DFT results

Y3Ir2AgIn3 (10-10) surface [P-62m, No. 189], film 19.7 angstroms in thickness
functional: DFT-r2SCAN
remark: doubtful
density of states within about 0.2 eV of the Fermi level: 0.547 states/eV per atom